Simulation summary

* Sc4Zr (110) [I4/m], 15.2 Å film: PBEsol γ_surf 1.38 J/m^2
* CrMn2C (110) [Cmcm], 5.1 Å film: r2SCAN (remark: doubtful) γ_surf 2.07 J/m^2
* Mg3Pd (11-20) [P63/mmc], 6.9 Å film: PBEsol γ_surf 0.94 J/m^2
* CaZnO2 (001) [Pnma], 10.7 Å film: PBEsol γ_surf 1.24 J/m^2